{"compound": "amorphous InGaZnO4 quenched at 3 K/ps", "system": "Ga atom (bonded to 4 O; 3.42 Å from the defect) at an O vacancy holding two H (charge 0; as two H on metals; the missing O was bonded to 2 In and 1 Ga; nearest metals Ga at 1.9 Å, In at 2.0 Å, In at 2.5 Å, Zn at 3.1 Å and Ga at 3.4 Å)", "method": "HSE06 on r2SCAN geometries", "remark": "such values missed their lab check; a learned potential made the glass; the sign means little, as η is near 1", "quadrupole coupling C_Q of ⁷¹Ga [MHz]": -17.3}
{"compound": "amorphous In-Ga-Zn oxide (In:Ga:Zn = 1:4:1)", "system": "Ga atom (bonded to 4 O; 3.21 Å from the defect) at interstitial H (charge +1; as a hydroxyl; nearest metals Ga at 2.5 Å, In at 2.7 Å, Ga at 2.8 Å, In at 3.1 Å and Ga at 3.2 Å)", "method": "HSE06 on r2SCAN geometries", "remark": "such values missed their lab check; a learned potential made the glass; the sign means little, as η is near 1", "quadrupole coupling C_Q of ⁷¹Ga [MHz]": -14.6}
{"compound": "non-crystalline Ga2O3", "system": "Ga atom (bonded to 5 O; 3.73 Å from the defect) at interstitial H (charge -1; as H on metal; nearest metals Ga at 1.6 Å, Ga at 2.3 Å, Ga at 2.6 Å, Ga at 2.7 Å and Ga at 3.1 Å)", "method": "r2SCAN", "remark": "such values missed their lab check; a learned potential made the glass; usually not the lowest form at this charge; includes a lasting rearrangement of the glass", "quadrupole coupling C_Q of ⁷¹Ga [MHz]": -17.5, "field-gradient asymmetry η": 0.48}
{"compound": "amorphous Ga-Zn mixed oxide with a molar Ga-to-Zn ratio of 5:1", "system": "Ga atom (neighbours O at 1.83, 1.84, 1.85 and 1.86 Å; nearest metal Ga at 3.05 Å; 2.5 Å from the defect) at interstitial H (charge +1; as a hydroxyl; nearest metals Ga at 2.3 Å, Ga at 2.4 Å, Ga at 2.5 Å, Ga at 2.5 Å and Ga at 3.1 Å)", "method": "LAK on r2SCAN geometries", "remark": "such values missed their lab check; a learned potential made the glass", "quadrupole coupling C_Q of ⁷¹Ga [MHz]": 20.5, "field-gradient asymmetry η": 0.33}
{"compound": "amorphous In-Ga mixed oxide with a molar In-to-Ga ratio of 1:1", "system": "Ga atom (bonded to 5 O at 1.85 to 2.11 Å), quenched structure 2, no defects", "method": "HSE06 on r2SCAN geometries", "remark": "such values missed their lab check; a learned potential made the glass", "quadrupole coupling C_Q of ⁷¹Ga [MHz]": 15.9}
{"compound": "amorphous In-Ga-Zn-O (In:Ga:Zn = 1:2:1)", "system": "Ga atom (bonded to 5 O; 3.93 Å from the defect) at interstitial H (charge +1; as a hydroxyl; nearest metals In at 2.5 Å, Ga at 2.5 Å, In at 2.6 Å, Ga at 3.0 Å and Ga at 3.0 Å)", "method": "LAK on r2SCAN geometries", "remark": "such values missed their lab check; a learned potential made the glass; includes a lasting rearrangement of the glass", "quadrupole coupling C_Q of ⁷¹Ga [MHz]": 10.0}
{"compound": "amorphous Ga-Zn mixed oxide with a molar Ga-to-Zn ratio of 2:1", "system": "Ga atom (bonded to 4 O at 1.83 to 1.88 Å), quenched structure 2, no defects", "method": "HSE06 on r2SCAN geometries", "remark": "such values missed their lab check; a learned potential made the glass", "quadrupole coupling C_Q of ⁷¹Ga [MHz]": -8.5}
{"compound": "amorphous In-Ga-Zn-O (In:Ga:Zn = 1:3:6)", "system": "Ga atom (bonded to 4 O; 3.27 Å from the defect) at interstitial H (charge -1; as H on metal; nearest metals Ga at 1.6 Å, Zn at 2.1 Å, In at 2.7 Å, Zn at 3.2 Å and Ga at 3.3 Å)", "method": "HSE06 on r2SCAN geometries", "remark": "such values missed their lab check; a learned potential made the glass; usually not the lowest form at this charge; includes a lasting rearrangement of the glass", "quadrupole coupling C_Q of ⁷¹Ga [MHz]": -18.2}
{"compound": "amorphous In-Ga-Zn-O (In:Ga:Zn = 5:1:6)", "system": "Ga atom (bonded to 5 O; 3.75 Å from the defect) at an O vacancy (charge +2; the missing O was bonded to 3 In and 1 Zn; nearest metals In at 2.4 Å, In at 2.5 Å, Zn at 2.7 Å, In at 2.9 Å and Zn at 3.1 Å)", "method": "LAK on r2SCAN geometries", "remark": "such values missed their lab check; a learned potential made the glass", "quadrupole coupling C_Q of ⁷¹Ga [MHz]": -5.9}
{"compound": "amorphous In-Ga-Zn-O (In:Ga:Zn = 2:2:1)", "system": "Ga atom (bonded to 4 O; 3.54 Å from the defect) at interstitial H (charge -1; as a hydroxyl; nearest metals Zn at 2.5 Å, Ga at 2.5 Å, In at 2.7 Å, Ga at 2.8 Å and Ga at 2.8 Å)", "method": "r2SCAN", "remark": "such values missed their lab check; a learned potential made the glass; metals trap two of the electrons, and in HSE06 such forms are almost never as stable as charge +1", "quadrupole coupling C_Q of ⁷¹Ga [MHz]": 22.6, "field-gradient asymmetry η": 0.63}
{"compound": "amorphous In-Ga-Zn-O (In:Ga:Zn = 1:3:2)", "system": "Ga atom (bonded to 4 O; 2.74 Å from the defect) at an O vacancy (charge 0; the missing O was bonded to 2 In and 1 Ga; nearest metals Ga at 1.6 Å, In at 1.7 Å, In at 2.2 Å, Zn at 2.7 Å and Ga at 2.7 Å)", "method": "LAK on r2SCAN geometries", "remark": "such values missed their lab check; a learned potential made the glass", "quadrupole coupling C_Q of ⁷¹Ga [MHz]": 20.5}
{"compound": "amorphous In-Ga oxide (In:Ga = 2:1)", "system": "Ga atom (bonded to 4 O; 1.93 Å from the defect) at an O vacancy (charge 0; the missing O was bonded to 2 In and 1 Ga; nearest metals In at 1.5 Å, In at 1.8 Å, Ga at 1.9 Å, Ga at 3.5 Å and In at 3.6 Å)", "method": "LAK on r2SCAN geometries", "remark": "such values missed their lab check; a learned potential made the glass", "quadrupole coupling C_Q of ⁷¹Ga [MHz]": 22.7}
{"compound": "amorphous In-Ga-Zn-O (In:Ga:Zn = 4:2:3)", "system": "Ga atom (bonded to 4 O; 3.32 Å from the defect) at an O vacancy (charge 0; the missing O was bonded to 3 In and 1 Zn; nearest metals In at 1.9 Å, In at 2.2 Å, Zn at 2.3 Å, In at 2.3 Å and Zn at 3.2 Å)", "method": "LAK on r2SCAN geometries", "remark": "such values missed their lab check; a learned potential made the glass; it may ionize in a larger cell", "quadrupole coupling C_Q of ⁷¹Ga [MHz]": 17.8}
{"compound": "amorphous In-Ga-Zn-O (In:Ga:Zn = 2:3:1)", "system": "Ga atom (bonded to 4 O; 3.56 Å from the defect) at an O vacancy (charge 0; the missing O was bonded to 1 In and 2 Ga; nearest metals In at 1.4 Å, Ga at 2.0 Å, Ga at 2.5 Å, Zn at 3.5 Å and Ga at 3.5 Å)", "method": "HSE06 on r2SCAN geometries", "remark": "such values missed their lab check; a learned potential made the glass", "quadrupole coupling C_Q of ⁷¹Ga [MHz]": 7.9}
{"compound": "amorphous Ga-Zn mixed oxide with a molar Ga-to-Zn ratio of 1:1", "system": "Ga atom (with a share of the trapped electrons; neighbours O at 1.88, 1.88 and 1.92 Å; nearest metal Ga at 2.48 Å; 4.72 Å from the defect) at an O vacancy holding one H (charge -1; as H on metal; the missing O was bonded to 2 Ga and 1 Zn; nearest metals Ga at 1.9 Å, Zn at 1.9 Å, Ga at 2.4 Å, Zn at 3.2 Å and Ga at 3.3 Å)", "method": "r2SCAN", "remark": "such values missed their lab check; a learned potential made the glass; metals trap two of the electrons, and in HSE06 such forms are almost never as stable as charge +1", "quadrupole coupling C_Q of ⁷¹Ga [MHz]": -22.7, "field-gradient asymmetry η": 0.50}